Formula & Method & Result \\
\hline
CH₃N(CH)CH* on Ir(111) & rev-vdW-DF2 & closest C(ads)–Ir(surf) contact 1.94 Å; C-H bond length of the adsorbed species 1.10 Å; maximum C-N bond length within the adsorbate 1.46 Å \\
CCHCC adsorbed on Al/Ir-terminated IrAl(110) & rev-vdW-DF2 & closest C(ads)–Ir(surf) contact 1.95 Å; closest C(ads)–Al(surf) contact 2.18 Å; d_max(C-C) within the adsorbate 1.42 Å; C-H bond length of the adsorbed species 1.09 Å \\